{"compound": "CsGeI3", "space_group": "R3m", "system": "+0.5% biaxial strain in the (11-20) plane", "method": "HSE06@PBE", "calculated band gap [eV]": 1.08, "experiment": "unstrained CsGeI3 (R3m): band gap = 1.53 eV"}
{"compound": "MnZnTiO4", "space_group": "Imma", "system": "-1.5% uniaxial strain along [001]", "method": "DFT-PBE", "density of states within about 0.4 eV of the Fermi level [states/eV per atom]": 0.332, "spin polarisation near the Fermi level [%]": 48.37, "largest spin moment on one atom [μB]": 3.840, "energy relative to the unstrained cell [meV/atom]": 1.092, "uniaxial stress, positive in tension [GPa]": -1.788}
{"compound": "Mn₆O", "space_group": "P3̄1m, No. 162", "system": "+1% uniaxial strain along [0001]", "method": "CHGNet 0.3.0 (machine-learned potential)", "remark": "doubtful: it relaxed to a cell whose proportions differ from the given one's by over 8%", "volume [Å³/atom]": 10.3}
{"compound": "Pt₂Ni₃Ge₂Si₃", "space_group": "P3m1, No. 156", "method": "DFT (LDA)", "calculated band gap [eV]": 0.00}
{"compound": "ordered Zr₀.₅Ti₀.₅Si", "space_group": "P2₁/m, No. 11", "method": "RPBE", "remark": "doubtful: it includes the strain energy of another functional's geometry", "formation energy [eV/atom]": -0.78}
{"compound": "KBaAu₂Al₂", "space_group": "Cm, No. 8", "method": "PET-OMat-S (machine-learned potential)", "lowest optical phonon at the zone centre (negative if imaginary) [cm⁻¹]": 37.41}
{"compound": "MgZnO2", "space_group": "R3m", "system": "at 3 GPa", "method": "PET-OMat-S (machine-learned potential)", "volume [Å³/atom]": 12.0}
{"compound": "Mg₅Cd₂O₇", "space_group": "I4/mmm, No. 139", "system": "+3% biaxial strain in the (001) plane, other dimensions held", "method": "DFT-PBE", "hole mass (harmonic mean over directions) [m_e]": 0.751, "energy relative to the unstrained cell [meV/atom]": 17.55, "mean in-plane stress, positive in tension [GPa]": 8.062}
{"compound": "tetragonal ruthenium sesquisilicide", "method": "DFT-PBEsol", "formation energy [eV/atom]": -0.67}
{"compound": "InScO₃", "space_group": "R3m, No. 160", "method": "DFT-PBEsol", "bulk modulus [GPa]": 165}
{"compound": "Li₆PBi", "space_group": "P6̄m2, No. 187", "system": "+1.5% biaxial strain in the (0001) plane, other dimensions held", "method": "DFT-PBE", "mean distance to the nearest neighbour [Å]": 2.581, "shortest distance from P to its first shell of neighbours [Å]": 2.567, "longest distance from P to its first shell of neighbours [Å]": 2.937}
{"compound": "ordered In₀.₂₅Al₀.₅Ga₀.₂₅As₀.₇₅Sb₀.₂₅", "space_group": "Cm, No. 8", "system": "Cm order with 46% unlike pairs", "method": "DFT (r2SCAN)", "lattice constant a [Å]": 13.84, "lattice constant b [Å]": 4.171, "lattice constant c [Å]": 7.238, "density [g/cm³]": 4.720, "mean distance to the nearest neighbour [Å]": 2.500}
{"compound": "ZrFePd", "space_group": "Imma, No. 74", "method": "DFT-PBE", "magnetic moment [μB/atom]": 0.51}
{"compound": "Hf3Co3Ge2Si", "space_group": "P21/m", "method": "DFT-PBE", "lattice constant a [Å]": 6.412, "lattice constant b [Å]": 3.798, "lattice constant c [Å]": 11.05, "β of the conventional cell [°]": 90.30}
{"compound": "ordered In₀.₅Al₀.₅N", "space_group": "P4/mmm, No. 123", "method": "PET-MAD-S 1.6 (machine-learned potential)", "bulk modulus [GPa]": 223}
{"compound": "CoNi₂GeAl₂", "space_group": "P4mm, No. 99", "system": "-1.2% uniaxial strain along [110]", "method": "DFT-PBE", "mean transverse strain [%]": 0.416}
{"compound": "Au₆CSi₂", "space_group": "P6̄2m, No. 189", "system": "at 16 GPa", "method": "PW91", "density of states within about 0.2 eV of the Fermi level [states/eV per atom]": 0.398}
{"compound": "TiO2", "space_group": "P3221", "system": "on the lattice of SnO2", "method": "r2SCAN0", "calculated smallest direct gap [eV]": 6.428, "experiment": "unstrained TiO2 (anatase, I41/amd): smallest direct gap = 3.5 eV"}
{"compound": "ZnGaAlSe₄", "space_group": "I4̄, No. 82", "system": "at 2 GPa", "method": "DFT (LDA)", "calculated smallest direct gap [eV]": 1.915}
{"compound": "ordered In₀.₅Ga₀.₅AlO₃", "space_group": "Cm, No. 8", "system": "+1.5% uniaxial strain along [001]", "method": "DFT (LDA)", "lattice constant a [Å]": 11.20, "lattice constant b [Å]": 2.979, "lattice constant c [Å]": 6.270, "density [g/cm³]": 5.508, "mean distance to the nearest neighbour [Å]": 1.871, "shortest distance from Al to its first shell of neighbours [Å]": 1.738}
{"compound": "L12 ScPt3", "space_group": "Pm-3m", "method": "DFT (LDA)", "remark": "doubtful", "mean Fermi velocity [10⁵ m/s]": 4.037}
{"compound": "NaInI₂O₆", "space_group": "Pc, No. 7", "system": "-0.75% biaxial strain in the (001) plane", "method": "DFT-PBEsol", "calculated smallest direct gap [eV]": 1.043}
{"compound": "In₂Al₄N₅Sb", "space_group": "P3m1, No. 156", "method": "rev-vdW-DF2", "volume [Å³/atom]": 14.6}
{"compound": "alpha-Mg3Bi2", "space_group": "P-3m1", "method": "PBEsol+D3(BJ)", "formation energy [eV/atom]": -0.24, "experiment": "formation enthalpy = -36.5 kcal/mol"}
{"compound": "WPb₂", "space_group": "P6₂22, No. 180", "method": "DFT-PBE", "density of states within about 0.2 eV of the Fermi level [states/eV per atom]": 0.697}
{"compound": "PbTi₂SnO₆", "space_group": "P4mm, No. 99", "system": "-0.75% biaxial strain in the (110) plane", "method": "DFT (r2SCAN)", "lattice constant a [Å]": 5.410, "lattice constant c [Å]": 4.503, "density [g/cm³]": 6.523, "mean distance to the nearest neighbour [Å]": 1.968, "shortest distance from Ti to its first shell of neighbours [Å]": 1.735, "longest distance from Ti to its first shell of neighbours [Å]": 1.735}
{"compound": "TiTaC", "space_group": "R3m, No. 160", "method": "SevenNet-0 (machine-learned potential)", "volume [Å³/atom]": 13.5}
{"compound": "WMoS2Te2", "space_group": "P3m1", "system": "-3% biaxial strain in the (0001) plane", "method": "PBE+D3(BJ)", "volume [Å³/atom]": 19.5}
{"compound": "ScSbSeTe₂", "system": "nanosheet", "method": "DFT (LDA)", "remark": "doubtful", "electron affinity [eV]": 4.82}
{"compound": "GeSb₂SeTe₃", "system": "nanosheet, +4% biaxial strain in its plane", "method": "HSE06@PBE", "calculated smallest direct gap [eV]": 1.086}
{"compound": "Ga5P4As", "space_group": "I-4m2", "method": "DFT-PBE", "volume [Å³/atom]": 21.3}
{"compound": "ordered Hf₀.₅Zr₀.₅O₂", "space_group": "Pmn2₁, No. 31", "system": "at 2 GPa", "method": "DFT-PBE", "volume [Å³/atom]": 12.8}